DFT results

With CHGNet 0.3.0 (machine-learned potential), we obtain for Mg2Cu (space group Fm-3m) (on the lattice of Mg2Ni) a Voigt–Reuss–Hill shear modulus of 12.67 GPa, a modulus of elasticity (Hill average) of 35.48 GPa, an elastic tensor component C11 of 83.69 GPa, an elastic tensor component C12 of 47.30 GPa, an elastic tensor component C44 of 9.90 GPa and a ν (Hill average) of 0.401.

Calculations on TiW2TaC4 (space group C2/m, #12) with MACE-MPA-0 (machine-learned potential) yield a Voigt–Reuss–Hill shear modulus of 153.9 GPa, a modulus of elasticity (Hill average) of 394.7 GPa, a ν (Hill average) of 0.283, a longitudinal wave velocity of the polycrystalline aggregate of 6.324 km s⁻¹, a transverse sound velocity vt of the polycrystalline aggregate of 3.481 km s⁻¹ and a Debye temperature from elastic constants of 526.9 K.

With MACE-MPA-0 (machine-learned potential), we obtain for NbAg5 (space group P4/mmm, #123) a Voigt–Reuss–Hill shear modulus of 23.03 GPa, a modulus of elasticity (Hill average) of 63.94 GPa, an elastic tensor component C11 of 159.8 GPa, an elastic tensor component C12 of 54.34 GPa, an elastic tensor component C13 of 78.36 GPa and an elastic tensor component C33 of 119.0 GPa.

Calculations on MnV2Te4 (space group Cm, #8) with PET-OMat-S (machine-learned potential) (remark: doubtful: it relaxed to a cell whose proportions differ from the given one's by over 8%) yield a Voigt–Reuss–Hill shear modulus of 24.52 GPa, a modulus of elasticity (Hill average) of 61.38 GPa, a ν (Hill average) of 0.252, a longitudinal wave velocity of the polycrystalline aggregate of 3.396 km s⁻¹, a transverse sound velocity vt of the polycrystalline aggregate of 1.957 km s⁻¹ and a Debye temperature from elastic constants of 222.1 K.